Simulation summary

At the r2SCAN+D4 level, a neutral copper-on-arsenic antisite (Cu(As)) (4-fold site) in Ca₂AgCu₄As₃ (space group P4̄m2, tetragonal) (calculated in a cell of 30 atoms) shows a density of states within about 0.4 eV of the Fermi level of 0.279 states/eV per atom.
According to r2SCAN, Nb2AlC MAX phase (space group P63/mmc) has a density of states within about 0.4 eV of the Fermi level of 0.352 states/eV per atom.
At the HSE06 level, an arsenic atom occupying a nickel lattice site (As(Ni)) in Ti₂Ni (space group Fd3̄m, cubic) (1 of 8 replaced) shows a density of states within about 0.4 eV of the Fermi level of 0.557 states/eV per atom.
According to r2SCAN, a (001) slab of SrCuO₄ (space group P1̄, triclinic) (film 12.2 angstroms in thickness) has a surface energy of 0.66 J/m2.
According to PBEsol, a neutral gallium-on-indium antisite (Ga(In)) in CdInGaSe₂Te₂ (space group C2, monoclinic) (calculated in a cell of 35 atoms) has a calculated widest gap near the Fermi level of 0.904 eV and a calculated gap between filled and empty levels of 0.904 eV.
At the r2SCAN level, a (001) slab of ordered BaSe₀.₅Te₀.₅ (space group Pmmn, orthorhombic) (film 9.6 angstroms in thickness) shows a calculated smallest direct gap of 2.052 eV.
At the PBEsol+DMFT level, an aluminum atom occupying a nickel lattice site (Al(Ni)) in GdNiP (space group P6₃/mmc, hexagonal) (1 of 12 replaced) shows a largest lasting moment of a d shell in the paramagnet of 0.042 μB and a largest instantaneous moment of a d shell of 0.991 μB.
According to EAM (force field), L12 Co₃Pd has a lowest optical phonon at the zone centre (negative if imaginary) of 163.4 cm⁻¹.